DFT results

[GGA-PBE] zinc-blende tin carbide: atomic volume = 16.4 Å³/atom